First-principles data

formula	symmetry	system	theory	remark	result
tantalum nitride	P-62m	substitutional calcium on the tantalum site (Ca(Ta)), the lowest of the inequivalent sites	r2SCAN	not checked against measurements; may not be converged with the cell's size	Ca impurity formation energy, referenced to bulk Ca and bulk Ta 0.52 eV
Al3Ru2	I4/mmm	Br trapped at a vacancy of Al, the lowest of the inequivalent Al sites, Br next to 5 Ru and 5 Al, including the vacancy's formation, Br taken from HBr with release of H2, removed Al referred to the pure element	PBEsol on rescaled r2SCAN geometries	not checked against measurements	E_sol (no ZPE) 3.25 eV; energy of solution corrected for zero-point vibrations using r2SCAN frequencies 3.26 eV
Si36O75H6 model of amorphous SiO2 with a 1:6 OH-to-Si ratio	-	one Cl2 molecule, at one cell's lowest site, centred 3.03 Å from the nearest atom of the undisturbed glass, closest contact Cl to H 2.29 Å	rev-vdW-DF2 on r2SCAN+rVV10 geometries	not checked against measurements; the glass is a bond-switching model	energy of solution from the gas phase (negative if energetically favourable) -0.57 eV
amorphous SiO2 of ordinary density, built by bond switching	-	one HF molecule, at one cell's lowest site, centred 2.49 Å from the nearest atom of the undisturbed glass, closest contact H to O 1.62 Å	r2SCAN on r2SCAN+rVV10 geometries	not checked against measurements; the glass is a bond-switching model	energy of solution from the gas phase (negative if energetically favourable) -0.43 eV
Mo3Al	Pm-3n	In on Mo's site	PBEsol on r2SCAN geometries	not checked against measurements	In impurity formation energy, referenced to bulk In and bulk Mo 2.35 eV
niobium	Im-3m	substitutional yttrium impurity (Y(Nb))	RPBE on r2SCAN geometries	not checked against measurements	Y defect formation energy (reference: elemental bulk Y) 1.51 eV
pentatitanium trisilicide	P6_3/mcm	substitutional potassium on the silicon site (K(Si))	optB86b-vdW on r2SCAN geometries	not checked against measurements	K impurity formation energy, referenced to bulk K and bulk Si 7.69 eV
tantalum hemicarbide	P-3m1	interstitial fluorine atom (F(i)), most stable site, F next to 4 Ta, F taken from HF with release of H2	RPBE on rescaled r2SCAN geometries	not checked against measurements	E_sol (no ZPE) 2.39 eV; energy of solution corrected for zero-point vibrations using r2SCAN frequencies 2.38 eV
amorphous Cu50Ta50 with one added Zr atom	-	relaxed from the largest voids, mean over sites	PBEsol on r2SCAN geometries	not checked against measurements; a learned potential made the glass	formation energy in the Zr-rich limit (bulk Zr reference) 0.45 eV
NiSi	Pnma	La on Si's site, rich limits set by the pure elements or spontaneous vacancies, ignoring other compounds	RPBE on r2SCAN geometries	not checked against measurements; may not be converged with the cell's size	solution energy of La under Ni-rich conditions, relative to bulk La 1.38 eV; solution energy of La under Si-rich conditions, relative to bulk La 2.31 eV
AuAl2	Fm-3m	Y on Al's site	optB86b-vdW on r2SCAN geometries	not checked against measurements; may not be converged with the cell's size	Y impurity formation energy, referenced to bulk Y and bulk Al 0.43 eV
an extra Fe atom in hydrogenated amorphous silicon carbonitride (SiCN:H) with 39% H	-	charge +2, Fermi level at mid-gap, mean over cells' lowest sites	DD-PBE0 on r2SCAN geometries	not checked against measurements; the glass is a bond-switching model; the glass settled further in some cells	E_sol vs. isolated Fe atom -0.53 eV
amorphous hydrogenated silicon-rich nitride (SiN:H) with 13 atomic percent hydrogen (simulation cell Si52N56H16)	-	one He atom, at one cell's lowest site, centred 2.14 Å from the nearest atom of the undisturbed glass, closest contact He to H 2.16 Å	r2SCAN+rVV10	not checked against measurements; the glass is a bond-switching model	energy of solution from the gas phase (negative if energetically favourable) 0.05 eV; E_sol(with ZPE) − E_sol(without ZPE) 0.03 eV
tungsten mononitride	Pm-3m	substitutional beryllium on the nitrogen site (Be(N))	RPBE on r2SCAN geometries	not checked against measurements	solution energy of Be relative to bulk Be and N2 1.50 eV
titanium monosilicide	Pnma	substitutional cobalt on the titanium site (Co(Ti))	RPBE on r2SCAN geometries	not checked against measurements	Co impurity formation energy, referenced to bulk Co and bulk Ti 2.23 eV
ditungsten carbide	P-31m	interstitial oxygen atom (O(i)), most stable site, O next to 4 W and 3 C, O taken from O2 gas	PBEsol on rescaled r2SCAN geometries	not checked against measurements	E_sol (no ZPE) -0.31 eV; energy of solution corrected for zero-point vibrations using r2SCAN frequencies -0.26 eV
Ta2N	P-31m	S trapped at a vacancy of Ta, S next to 5 Ta and 1 N, host N displaced off the lattice sites, including the vacancy's formation, S taken from H2S with release of H2, removed Ta referred to the pure element	PBEsol on rescaled r2SCAN geometries	not checked against measurements	E_sol (no ZPE) 2.54 eV; energy of solution corrected for zero-point vibrations using r2SCAN frequencies 2.47 eV
hafnium nitride	Fm-3m	interstitial iridium atom (Ir(i))	r2SCAN	not checked against measurements; it pushes an atom of N off its site	Ir defect formation energy (reference: elemental bulk Ir) 8.84 eV
CoSi2	Fm-3m	H trapped at a vacancy of Co, H next to 2 Si, including the vacancy's formation, H taken from H2 gas, removed Co referred to the pure element	PBEsol on rescaled r2SCAN geometries	not checked against measurements	E_sol (no ZPE) 2.66 eV; energy of solution corrected for zero-point vibrations using r2SCAN frequencies 2.69 eV
tantalum disilicide	P6_222	substitutional potassium on the silicon site (K(Si))	optB86b-vdW on r2SCAN geometries	not checked against measurements	K impurity formation energy, referenced to bulk K and bulk Si 6.13 eV
RhSi	Pnma	Au on Si's site	r2SCAN	not checked against measurements	Au impurity formation energy, referenced to bulk Au and bulk Si 3.36 eV
TaB2	P6/mmm	Ru on B's site	PBEsol on r2SCAN geometries	not checked against measurements	Ru impurity formation energy, referenced to bulk Ru and bulk B 2.44 eV
Ir	Fm-3m	interstitial Ar, most stable site, Ar next to 4 Ir, Ar taken from Ar gas	r2SCAN+rVV10 on rescaled r2SCAN geometries	not checked against measurements; the small cell strains the interstitial, raising its energy	E_sol (no ZPE) 15.70 eV; energy of solution corrected for zero-point vibrations using r2SCAN frequencies 15.77 eV
platinum dialuminide	Fm-3m	substitutional lanthanum on the platinum site (La(Pt)), rich limits set by the pure elements or spontaneous vacancies, ignoring other compounds	RPBE on r2SCAN geometries	not checked against measurements	solution energy of La under Pt-rich conditions, relative to bulk La 3.50 eV; solution energy of La under Al-rich conditions, relative to bulk La 0.86 eV
hafnium diboride	P6/mmm	substitutional rhodium on the boron site (Rh(B))	PBEsol on r2SCAN geometries	not checked against measurements; may not be converged with the cell's size	Rh impurity formation energy, referenced to bulk Rh and bulk B 4.56 eV
Ti2CN	I4_1/amd	F trapped at a vacancy of C, F next to 6 Ti, one N atom moved from its own site to a site of C, including the vacancy's formation, F taken from HF with release of H2, removed C referred to the pure element	r2SCAN	not checked against measurements	E_sol (no ZPE) 0.06 eV; E_sol (with ZPE) 0.00 eV
palladium	Fm-3m	Ar trapped at a vacancy, Ar next to 12 Pd, including the vacancy's formation, Ar taken from Ar gas	r2SCAN	not checked against measurements; run without spin, though r2SCAN would give the crystal moments	E_sol (no ZPE) 4.60 eV; E_sol (with ZPE) 4.64 eV
titanium silicon carbide	P6_3/mmc	interstitial chromium atom (Cr(i))	r2SCAN	not checked against measurements	Cr defect formation energy (reference: elemental bulk Cr) 2.02 eV
MgAl2O4 (amorphous)	-	one Ne atom, at one cell's lowest site, centred 2.49 Å from the nearest atom of the undisturbed glass, closest contact Ne to Mg 2.50 Å	rev-vdW-DF2 on r2SCAN+rVV10 geometries	not checked against measurements; a learned potential made the glass	energy of solution from the gas phase (negative if energetically favourable) 0.19 eV
an extra Mo atom in amorphous Ta3N5	-	charge +5, Fermi level at mid-gap, mean over cells' lowest sites	HSE06 on r2SCAN geometries	not checked against measurements; a learned potential made the glass	E_sol vs. isolated Mo atom -8.46 eV
trimolybdenum silicide	Pm-3n	substitutional ruthenium on the molybdenum site (Ru(Mo))	r2SCAN	not checked against measurements	Ru impurity formation energy, referenced to bulk Ru and bulk Mo 0.53 eV
Ta4N5	I4/m	Pt on Ta's site	PBEsol on r2SCAN geometries	not checked against measurements	Pt impurity formation energy, referenced to bulk Pt and bulk Ta 5.80 eV